An O atom (bonded to 3 In and 1 Ga; 3.40 Å from the defect) at an O vacancy (charge +2; the missing O was bonded to 3 In; nearest metals In at 1.7 Å, In at 2.3 Å, In at 2.4 Å, In at 3.1 Å and In at 3.3 Å) in In-Ga-Zn oxide (amorphous, 10:1:1 metal atomic ratio) was studied in r2SCAN meta-GGA (remark: not checked against measurements; a learned potential made the glass; includes a lasting rearrangement of the glass; without the cell's charged background, about 0.2 eV higher per unit of positive charge; with the core hole its sign may differ), where its initial-state O 1s core-level binding energy shift relative to the O average in the defect-free film equals 0.21 eV and its initial-state chemical shift of the O 1s XPS binding energy from the same atom's defect-free value equals -0.21 eV.